Simulation summary

Crystal & System & Theory & Remark & Shortest Ga-Mo distance from the solute [angstrom] & Shortest Ga-N distance from the solute [angstrom] & Shortest Ga-Si distance from the solute [angstrom] & q$_{Bader}$ of the Ga solute [e] & Voronoi polyhedral volume of the Ga solute atom [Å³] \\
\hline
Ga at the Mo(110)/β-Si$_{3}$N$_{4}$(0001) coincidence interface & most energetically favourable site, 1 impurity atom per 1.05 nm², cell matching 15:2, misorientation 19.5°, strain on Si$_{3}$N$_{4}$ 3.6%/1.5% & r2SCAN & an idealized interface, with no sites tried inside the Si3N4 & 2.62 & 3.07 & 3.35 & -0.13 & 17.8 \\